First-principles data

B2GP-PLYP-D3(BJ)//ωB97X-D3(BJ) run on the gas-phase dissociative electron attachment e⁻ + InMe3(NH3) → InMe2(NH3)⁻ (as loosely held pieces) + CH3 (remark: not checked against measurements) finished: thermochemical reaction threshold ΔE(0 K) = 1.85 eV
ωB97M-V//ωB97X-D3(BJ) run on dissociative ionization of gas-phase WHF5 by electron impact to give WHF4⁺ + F + 2e⁻ (remark: not checked against measurements) finished: thermochemical reaction threshold ΔE(0 K) = 13.27 eV
PBE0-D3(BJ)//ωB97X-D3(BJ) run on gas-phase dissociative electron attachment e⁻ + AlH2(SMe) → AlH(SMe) + H⁻ (remark: not checked against measurements) finished: thermochemical reaction threshold ΔE(0 K) = 2.77 eV
ωB97M-V//ωB97X-D3(BJ) run on the gas-phase ion-pair formation e⁻ + SiMe3(iBu) → SiMe3⁻ + iBu⁺ (rearranged) + e⁻ (remark: not checked against measurements) finished: thermochemical reaction threshold ΔE(0 K) = 9.30 eV